DFT results

trigonal Cu8Al in No. 162 / DFT-r2SCAN / shear modulus 50 GPa / modulus of elasticity 136 GPa
orthorhombic Sb4Se3S3 in No. 26 / r2SCAN+rVV10 / shear modulus 16 GPa / modulus of elasticity 42 GPa
orthorhombic FeAsO4 in No. 62 / r2SCAN+U / shear modulus 44 GPa / modulus of elasticity 107 GPa
tetragonal BiScO4 in No. 109 / r2SCAN+rVV10 / shear modulus 75 GPa / modulus of elasticity 196 GPa
Bi2S in P-3m1 / r2SCAN+rVV10 / shear modulus 19 GPa / modulus of elasticity 50 GPa
orthorhombic Ti6AlC4 in No. 63 / DFT-r2SCAN / shear modulus 137 GPa / modulus of elasticity 332 GPa
orthorhombic SrPoO3 in No. 33 / DFT-r2SCAN / shear modulus 26 GPa / modulus of elasticity 67 GPa
triclinic Na8Mg2In4SnGeTeSe4S11 in No. 1 / DFT-r2SCAN / shear modulus 30 GPa / modulus of elasticity 73 GPa
orthorhombic WSb2O8 in No. 63 / r2SCAN+rVV10 / shear modulus 77 GPa / modulus of elasticity 199 GPa
CdGeO3 perovskite in No. 62 / DFT-r2SCAN / shear modulus 111 GPa / modulus of elasticity 283 GPa
cubic Ni7H8 in No. 225 / DFT-r2SCAN / shear modulus 78 GPa / modulus of elasticity 206 GPa
trigonal PbSnNb2S4 in No. 164 / r2SCAN+rVV10 / shear modulus 28 GPa / modulus of elasticity 75 GPa